NiCl2 (10-14), reaction NiI2* → Ni vacancy + NiI2(g) at a top Ni atom (originally bonded to 5 Cl), 1.44 nm² cell by r²SCAN+rVV10 (remark: not checked against measurements) -> ΔE_des of the etch product 3.19 eV
ScF3(100) at its fivefold site, reaction Sc(CH3)* + 2 F* → Sc vacancy + ScF2(CH3)(g) at a top Sc atom (originally bonded to 5 F), 1.62 nm² cell by RPBE//r²SCAN+rVV10 (remark: not checked against measurements; a state may be metastable; the vacancy's form may be peculiar to r2SCAN+rVV10) -> ΔE_des of the etch product 3.81 eV